Simulation summary

Nb4AlC3 MAX phase, Li substitutional on Al (Li_Al), 12.5% Li-doped by BEEF-vdW -> DOS within ~0.4 eV of E_F 0.276 states/eV per atom
rhombohedral Ba-Mg-Al compound Ba2Mg3Al [R-3m], Pb substitutional on Al (Pb_Al), 1 of 4 replaced by SCAN -> DOS within ~0.4 eV of E_F 0.755 states/eV per atom